When hexagonal-diamond Ge (space group P63/mmc, hexagonal) (+1% uniaxial deformation along [1-100]) is calculated with r²SCAN, the mean transverse normal strain is -0.164 %. When Al5C3N (space group P63mc, hexagonal) (+1% uniaxial deformation along [11-20]) is calculated with r²SCAN, the mean transverse normal strain is -0.211 %. When CuAlTe2 (space group R3m) (+1.5% uniaxial strain along [1-100]) is calculated with r²SCAN, the mean transverse normal strain is -0.447 %. When HP3-SiS2 (+2.25% uniaxial deformation along [110]) is calculated with r²SCAN, the mean transverse normal strain is -0.508 %. When As4Se3 (space group R-3m, rhombohedral) (+0.75% uniaxial deformation along [1-100]) is calculated with r²SCAN+D3(BJ), the mean transverse normal strain is -0.367 %. We ran GGA-PBEsol on TaRu3Ge2 (space group P4/mmm, tetragonal) (-0.8% uniaxial deformation along [001]) and found that its mean transverse normal strain is 0.313 %. We ran r²SCAN on Hg5Se2Te3 (space group R3m, rhombohedral) (+1.5% uniaxial deformation along [1-100]) and found that its mean transverse normal strain is -0.535 %. We ran r²SCAN on Ti2Rh (space group I4/mmm, tetragonal) (-1% uniaxial deformation along [001]) and found that its mean transverse normal strain is 0.290 %. We ran r²SCAN+D3(BJ) on HfZr4S3Se7 (space group P3m1, trigonal) (+1% uniaxial deformation along [11-20]) and found that its mean transverse normal strain is -0.196 %. We ran r²SCAN on RuNi2Cu (space group P-6m2, hexagonal) (-0.75% uniaxial deformation along [1-100]) and found that its mean transverse normal strain is 0.248 %. We ran HSE on Ga4PAs2Sb (space group I-4) (-2% uniaxial strain along [110]) and found that its mean transverse normal strain is 0.438 %. When Zr2Pt2Se7Te (space group P3m1, trigonal) (+1.5% uniaxial deformation along [1-100]) is calculated with r²SCAN+D3(BJ), the mean transverse normal strain is -0.559 %. When MgIn2HfO6 (space group R3, rhombohedral) (-3% uniaxial deformation along [11-20]) is calculated with HSE, the mean transverse normal strain is 1.062 %. We ran r²SCAN on Ga2Se2Te (space group I41md) (-1% uniaxial strain along [001]) and found that its mean transverse normal strain is 0.166 %. When Ta2MoN3 (space group R32, rhombohedral) (+2% uniaxial deformation along [0001]) is calculated with r²SCAN, the mean transverse normal strain is -0.453 %. When 1T-NbSe2 (+1.5% uniaxial deformation along [1-100]) is calculated with rVV10, the mean transverse normal strain is -0.362 %. When TaSi2C3 (space group P3m1, trigonal) (+2% uniaxial deformation along [0001]) is calculated with r²SCAN, the mean transverse normal strain is -0.328 %. We ran r²SCAN+D3(BJ) on 1T-PtSe2 (+0.5% uniaxial deformation along [11-20]) and found that its mean transverse normal strain is -0.302 %. We ran r²SCAN+D3(BJ) on Hf4TiS6Se4 (space group P3m1, trigonal) (+1% uniaxial deformation along [1-100]) and found that its mean transverse normal strain is -0.175 %. We ran r²SCAN on PdPt2Sb2 (space group R-3m) (-1% uniaxial strain along [1-100]) and found that its mean transverse normal strain is 0.422 %. When Hf2Si (space group I4/mcm) (+1% uniaxial strain along [110]) is calculated with r²SCAN, the mean transverse normal strain is -0.218 %. We ran r²SCAN+rVV10 on ScSnSbTe4 (space group R3m) (-2% uniaxial strain along [0001]) and found that its mean transverse normal strain is 0.479 %. We ran r²SCAN on wurtzite CdSe (space group P63mc) (+1.5% uniaxial strain along [11-20]) and found that its mean transverse normal strain is -0.553 %. We ran r²SCAN on GaAl2N2P (space group P3m1, trigonal) (-1.5% uniaxial deformation along [11-20]) and found that its mean transverse normal strain is 0.394 %. When C38-type MnAlGe (-2% uniaxial deformation along [001]) is calculated with r²SCAN, the mean transverse normal strain is 0.524 %. When AlBP2 (space group P-4m2, tetragonal) (-0.5% uniaxial deformation along [110]) is calculated with r²SCAN, the mean transverse normal strain is 0.137 %. When Ge3C (space group R3m, rhombohedral) (-1.5% uniaxial deformation along [11-20]) is calculated with r²SCAN, the mean transverse normal strain is 0.336 %. When BaPtBiO6 (space group P312, trigonal) (+1% uniaxial deformation along [11-20]) is calculated with r²SCAN, the mean transverse normal strain is -0.404 %. When Ti3Co2Ir3 (space group P-62m, hexagonal) (-2.4% uniaxial deformation along [0001]) is calculated with r²SCAN, the mean transverse normal strain is 0.597 %. We ran HSE on CaCd2Zn2Te5 (space group R3m, rhombohedral) (-0.75% uniaxial deformation along [0001]) and found that its mean transverse normal strain is 0.228 %. When InSbS3 (space group Cmc21) (+2.4% uniaxial strain along [010]) is calculated with r²SCAN+D3(BJ), the mean transverse normal strain is -0.141 %. When chalcopyrite-type ZnSiP2 (-1% uniaxial deformation along [110]) is calculated with r²SCAN, the mean transverse normal strain is 0.227 %.